DFT results

compound	case	functional	remark	mean length of the P atom's bonds to the host (as an adatom) [Å]
bare Si(001)-(2×1) surface, biaxial strain +3.0%	reaction P (adatom) + Si (top layer) → P (top layer) + Si (adatom) (incorporation of an adatom), cell cross-section 2.51 nm² parallel to the surface	r²SCAN+rVV10	a bare dimer is flat rather than buckled in some state; on this stretched face a flat dimer may be lower	2.29